DFT results

formula; symmetry; case; theory; result
AuTa4C2As(11-20) surface; P-6m2; 4.8 Å film; GGA-PBEsol; surface energy per unit area 2.60 J/m^2
ordered Mg0.5Zn0.5O; Pmma; -; MACE-MPA-0 (machine-learned potential); ΔHf -2.13 eV atom⁻¹
PtTa(001) surface; Pmma; 19.9 Å film; rev-vdW-DF2; average DOS within approximately ±0.2 eV of the Fermi level 0.828 states/eV per atom
TiTaNi2Si4; Pmm2; -; HSE; computed VBM–CBM gap 0.00 eV